{"formula": "amorphous indium gallium oxide with an atomic In:Ga ratio of 1:5", "case": "In atom (bonded to 6 O; 3.90 Å from the defect) at an O vacancy (charge +2; the missing O was bonded to 3 Ga; nearest metals Ga at 2.0 Å, Ga at 2.2 Å, Ga at 2.3 Å, Ga at 3.2 Å and Ga at 3.9 Å)", "xc": "LAK on r²SCAN geometries", "remark": "such values missed their lab check, which had only other elements; a learned potential made the glass", "QCC C_Q for In-115 [MHz]": 158}
{"formula": "amorphous gallium zinc oxide with an atomic Ga:Zn ratio of 1:5", "case": "H atom (of a hydroxyl; nearest O at 0.988 and 1.86 Å; its O has Ga at 1.89 Å (which has 4 O), Zn at 1.96 Å (4 O)) at interstitial H (charge +1; as a hydroxyl; nearest metals Ga at 2.3 Å, Zn at 2.6 Å, Ga at 2.7 Å, Zn at 2.9 Å and Zn at 3.1 Å)", "xc": "HSE06 on r²SCAN geometries", "remark": "such values missed their lab check, which had only other elements; a learned potential made the glass", "²H quadrupolar coupling constant (C_Q) [MHz]": 0.230, "asymmetry parameter η of the electric field gradient tensor": 0.08}
{"formula": "Dy2O3", "sg": "Ia-3", "case": "B on Dy's site, on the 8a site with 6 O neighbours at a mean 2.28 Å, with the pure elements as reservoirs", "xc": "DFT-HSE06", "remark": "the guest's 4f shell is frozen; not checked against measurements", "defect formation enthalpy with the Fermi energy at midgap [eV]": 4.98, "defect charge state q (EF at midgap) [e]": 0.00, "defect formation energy of the +1 charge state for EF at the valence band edge [eV]": 4.02, "defect formation energy of the 0 charge state for EF at the valence band edge [eV]": 4.98, "defect formation energy of the -1 charge state for EF at the valence band edge [eV]": 10.04}
{"formula": "gas-phase reaction NbCl4(NHtBu) → NbCl4 + NHtBu", "xc": "a collision-limit estimate on CCSD(T)//PBE0-D3(BJ)", "remark": "not checked against measurements", "upper bound on log10(k∞/s⁻¹) at 200 °C": -9.6, "upper bound on log10(k∞/s⁻¹) at 300 °C": -4.4, "upper bound on log10(k∞/s⁻¹) at 400 °C": -0.8}
{"formula": "reaction W(CH3)6(g) + 2 SiH4(g) → WSi2(s) + 4 H2(g) + 6 CH3(g), per W(CH3)6 consumed", "xc": "RPBE//rev-vdW-DF2", "remark": "this method missed its lab check, putting depositions too far uphill", "reaction energy from total electronic energies [eV]": 5.50, "thermodynamic driving force as ΔG of reaction at 200 °C, each gas at 1 bar [eV]": 0.19, "thermodynamic driving force as ΔG of reaction at 300 °C, each gas at 1 bar [eV]": -0.77, "thermodynamic driving force as ΔG of reaction at 400 °C, each gas at 1 bar [eV]": -1.73}
{"formula": "Hf2Si", "sg": "I4/mcm, No. 140", "case": "Hf_i defect, non-split, open-site interstitial, lowest E_f of those found", "xc": "RPBE + dilute-defect thermodynamics with r²SCAN vibrations", "remark": "not checked against measurements", "log10 of the equilibrium defect concentration per lattice site at 400 °C in the stoichiometric crystal": -51.2, "log10 of the equilibrium defect site fraction (per lattice site) at 400 °C, 0.2 at.% Hf excess": -44.0, "log10 of the equilibrium defect site fraction (per lattice site) at 400 °C, 0.2 at.% Si excess": -56.1}
{"formula": "CuAl(110) slab", "sg": "C2/m, No. 12", "case": "outer planes as cut: Al/Al/Cu/Al at depths of 0.0/0.5/0.9/1.3 Å, axes: 12.1 × 4.1 × 6.9 Å", "xc": "rev-vdW-DF2", "remark": "not checked against measurements", "vacuum work function [eV]": 4.56}
{"formula": "gas-phase abstraction Ru(cymene)(chd) + H → Ru(cyclo[CH2CHCHCHCHCH])(cymene) + H2", "case": "chd: 1,3-cyclohexadiene, cymene: p-cymene", "xc": "transition-state theory with Eckart tunneling on PBE0-D3(BJ)//ωB97X-D3(BJ)", "remark": "not checked against measurements", "base-10 logarithm of the limiting high-pressure rate constant k∞ in cm³ molecule⁻¹ s⁻¹ at 100 °C": -11.3, "base-10 logarithm of the limiting high-pressure rate constant k∞ in cm³ molecule⁻¹ s⁻¹ at 200 °C": -11.2, "base-10 logarithm of the limiting high-pressure rate constant k∞ in cm³ molecule⁻¹ s⁻¹ at 300 °C": -11.1, "base-10 logarithm of the limiting high-pressure rate constant k∞ in cm³ molecule⁻¹ s⁻¹ at 400 °C": -11.1}
{"formula": "OH⁻-mediated Si–O bond scission in the SiO2 model cluster Si(OH)3-OSi(OH)3 in water", "case": "associative pathway, 3 additional explicit waters, etchant concentration 1 mol/L", "xc": "ωB97M-V/SMD//B3LYP-D4", "remark": "this method missed its lab check", "complexation free energy at 25 °C (reactant complex minus separated reactants) [kJ mol⁻¹]": -27.9, "G_rel of the Si–O bond-forming, H-transfer transition state TS1 (25 °C, zero at separated reactants) [kJ mol⁻¹]": 15.6, "ΔG(separated reactants → intermediate adduct) at 25 °C [kJ mol⁻¹]": -3.6, "free energy of the second transition state (Si–O bond breaking) relative to the isolated reactants at 25 °C [kJ mol⁻¹]": 14.5, "Gibbs free energy change from the separated reactants to the product complex at 25 °C [kJ mol⁻¹]": -17.5}
{"formula": "rock-salt LuS", "sg": "Fm-3m", "case": "averaged over orientations, single crystal with fully diffuse surfaces", "xc": "RPBE + a Boltzmann size-effect model", "remark": "not checked against measurements; its bulk resistivity comes from a calculation that missed its lab check; the phonons aren't converged", "resistivity of a 5 nm wide square wire at 295 K [micro-ohm cm]": 53.1, "resistivity of a 10 nm wide square wire at 295 K [micro-ohm cm]": 43.3, "resistivity of a 20 nm wide square wire at 295 K [micro-ohm cm]": 38.7, "resistivity of a 50 nm wide square wire at 295 K [micro-ohm cm]": 36.2}
{"formula": "Si-terminated ZrSi2(021) slab with N substituted at one Si site 5.3 Å below the surface", "case": "axes c < a < b", "xc": "rev-vdW-DF2", "vertical position of N above the clean surface's outermost atoms [Å]": -5.26, "off-centre displacement of the nitrogen atom [Å]": 0.76, "r(N–nearest Si) [Å]": 1.89, "r(N–nearest Zr) [Å]": 2.31, "AIM atomic charge q_N [e]": -1.79, "largest atomic displacement in the host lattice [Å]": 0.29}
{"formula": "surface V_Si on Ti5Si3(10-10) (Mn5Si3 prototype, Si/Ti termination)", "case": "bulk-terminated, minimum-surface-energy termination", "xc": "RPBE", "remark": "the same calculation in r2SCAN missed its lab check on pure metals' adatoms; uses lower magnetic states in which it wasn't relaxed", "migration barrier parallel to [001] [eV]": 2.41, "diffusion activation energy Q = E_f + Em along [001], stoichiometric crystal at 300 °C [eV]": 3.01}
{"formula": "substitutional N on the O site in amorphous In-Zn-O (In:Zn = 1:3)", "case": "at an O site with original bond lengths of 1.95, 1.99 and 2.04 Å (Zn–O) and 2.08 Å (In–O)", "xc": "HISS", "remark": "a learned potential made the glass; not checked against measurements, and a related check on crystals missed; a single hole may be bound too weakly; one site in one model; may include the glass's own relaxation", "transition level ε(+/0) measured down from the CBM [eV]": 0.69, "transition level ε(0/-) measured down from the CBM [eV]": 1.10, "transition level ε(+/0) measured from the VBM [eV]": 2.25, "transition level ε(0/-) measured from the VBM [eV]": 1.85}
{"formula": "fcc Ir Σ9 (114)[1-10] symmetrical tilt grain boundary with Al impurity", "case": "on an Ir site at a distance of 3.0 Å from the grain boundary plane, 1 solute atom per 1.25 nm² of boundary", "xc": "DFT-r2SCAN", "remark": "this method missed its lab check", "segregation energy relative to a substitutional site in bulk Ir (negative = favorable segregation) [eV]": -0.22}
{"formula": "gas-phase reaction Mo(MeCp)(CO)2(NO) → Mo(MeCp)(CO)2 + NO", "xc": "CCSD(T)//PBE0-D3(BJ)", "remark": "not checked against measurements; a ground state's spin is unsure", "bond dissociation enthalpy, ΔH_298 [kJ mol⁻¹]": 350.3}
{"formula": "4H-SiC", "sg": "P6_3mc, No. 186", "case": "O_C–F_i center, 4H polytype, charge 0, spin 1/2, on the quasi-cubic site of C, about Cs symmetry, nucleus: C with 4 Si at 1.84 to 1.89 Å, 1.84 Å from the atom with the most spin, mean of 2 alike", "xc": "DFT-HSE06", "smallest-magnitude principal value of the ¹³C hyperfine tensor [MHz]": 22.1, "intermediate-magnitude principal value of the ¹³C hyperfine tensor [MHz]": 22.5, "principal ¹³C hyperfine coupling constant of largest magnitude [MHz]": 25.0, "part of the ¹³C hyperfine constant a_iso due to core-electron spin polarization [MHz]": 1.39}